DFT results

Within DFT-PBEsol, orthorhombic NbFeIrNi [Pmmm, No. 47] (biaxially strained by -4.5% in the (001) plane) is found to have a density of states within about 0.2 eV of the Fermi level of 0.808 states/eV per atom, a mean Fermi velocity of 3.214 10⁵ m/s, a spin polarisation near the Fermi level of -16.02 %, a largest spin moment on one atom of 1.172 μB, a magnetocrystalline anisotropy (positive for an easy axis) of 0.105 meV/atom and a magnetocrystalline anisotropy per volume (positive for an easy axis) of 1.359 MJ/m³.
Within DFT-HSE06, hexagonal Zr6CrSb2 [P-62m, No. 189] (-0.5% axial strain in the [1-100] direction) is found to have a density of states within about 0.2 eV of the Fermi level of 0.465 states/eV per atom, an energy relative to the unstrained cell of 0.175 meV/atom and a uniaxial stress, positive in tension of -0.540 GPa.
Within DFT (LDA), cubic Pu4SeS3 [Pm-3m, No. 221] (+2.4% equibiaxial strain in (001), other strain components zero) is found to have a density of states within about 0.2 eV of the Fermi level of 3.395 states/eV per atom, a spin polarisation near the Fermi level of 89.39 %, a largest spin moment on one atom of 4.829 μB, an energy relative to the unstrained cell of 19.32 meV/atom and a mean in-plane stress, positive in tension of 5.594 GPa.
Within DFT-r2SCAN, hexagonal NbCoSi [P-62m, No. 189] is found to have a density of states within about 0.2 eV of the Fermi level of 0.382 states/eV per atom.
Within v2-sregTM, orthorhombic LuGeSi [Cmcm, No. 63] is found to have a density of states within about 0.2 eV of the Fermi level of 0.352 states/eV per atom.
rhombohedral Cd2AuZn3 [R-3m, No. 166] (biaxially strained by -1% in the (0001) plane) was studied in BEEF-vdW, where its density of states within about 0.2 eV of the Fermi level equals 0.269 states/eV per atom.
tetragonal La2InO2 [I4/mmm, No. 139] (+1.6% equibiaxial strain in (001), other strain components zero) was studied in DFT-r2SCAN (remark: doubtful: the average over energy may be far from the value at the Fermi level itself, and can even change the other way), where its density of states within about 0.2 eV of the Fermi level equals 0.905 states/eV per atom.
CoAl3 [P63/mmc] (+2.25% uniaxial strain along [0001]) was studied in DFT (LDA), where its density of states within about 0.2 eV of the Fermi level equals 0.215 states/eV per atom, its energy relative to the unstrained cell equals 6.074 meV/atom and its uniaxial stress, positive in tension equals 6.211 GPa.